Calculated properties

Crystal, Space group, Case, Functional, Remark, Result
YSc2Al3N6, P-3m1, -, r²SCAN+rVV10, -, reciprocal of the direction-averaged inverse hole effective mass 0.447 m_e
CdZn4Te5, P3m1, -, SG4, -, electron band mass 0.08 m_e
tetragonal KGaSe2, I4/mcm, -, PET-MAD-S 1.6 (machine-learned potential), -, isotropic shear modulus μ (Hill approximation) 18.28 GPa; Young's modulus (Voigt–Reuss–Hill average) 44.59 GPa; C11 46.87 GPa; C12 14.86 GPa; C13 8.00 GPa; C33 88.85 GPa
rhombohedral VB2, R-3m, uniaxially strained by +1.6% along [0001], DFT-HSE06, -, lowest zone-center optical phonon frequency (negative if imaginary) 281.6 1/cm
tetragonal InGa4As5, I-4m2, -, PET-OMat-S (machine-learned potential), -, bulk modulus B 56 GPa
orthorhombic InGa3PBi3, Amm2, -, DFT-PBEsol, -, lowest zone-center optical phonon frequency (negative if imaginary) 11.21 1/cm
Ca2YCu3, P4/mmm, -, DFT-r2SCAN, -, computed VBM–CBM gap 0.00 eV
orthorhombic Ga2B4N3P3, C222, -, DFT-PBEsol, -, enthalpy of formation -0.31 eV per atom
Be3CdZn3Se7, R3m, -, DFT-PBEsol, -, elastic Debye temperature θ_D 300.6 K
monoclinic Mg4CdZnO6, C2/m, -, DFT-r2SCAN, -, electron band mass 0.33 m_e
Rb2HgGeSe4, I-42m, -1% biaxial strain in the (100) plane, DFT-PBEsol, without LO-TO splitting, highest optical phonon frequency at Γ 265 1/cm
RuPtGaGe, F-43m, -, HSE12s, -, electronic DOS in a window of about ±0.2 eV centered on the Fermi energy 0.846 states/eV per atom; mean carrier speed at the Fermi energy 3.484 10⁵ m/s
orthorhombic Mn5Si, Cmmm, at 8 gigapascals, WC, -, net spin moment 0.47 Bohr magnetons per atom
orthorhombic ThSeF2, Pmmn, -, DFT (LDA), -, electron band mass 2.60 m_e
monoclinic AlPS3, C2/m, -, PBEsol+D3, -, computed VBM–CBM gap 1.00 eV
trigonal In2AlN2Sb, P3m1, -, SCAN+rVV10, -, computed VBM–CBM gap 0.00 eV